1. AlN(0001) with 3/4 ML NH₂ and 1/4 ML NH₃ on the top-layer Al atoms, bis(2,4-dimethylpentadienyl)ruthenium adsorbed, in-plane cell area 1.00 nm²: optB88-vdW//r2SCAN+rVV10 (remark: not checked against measurements; the polar slab has an unscreened field) molecular adsorption energy (negative if bound) -0.87 eV